Calculated properties

crystal  symmetry  method  p-type doping limit above the valence-band top [eV]  n-type doping limit below the conduction-band bottom [eV]  higher doping limit [eV]
MgRb2Se2  Ibam, #72  the study of doping limits (r2SCAN+rVV10, against HSE06's band edges)  0.00  -0.25  0.00